Sc2InGaN4 [Pmmm]; DFT (PBEsol) (remark: without LO-TO splitting); top zone-centre optical mode: 618 cm⁻¹
GeBiInTe$_4$, 2D sheet; r2SCAN meta-GGA; density of states within about 0.2 eV of the Fermi energy: 0.289 states/eV per atom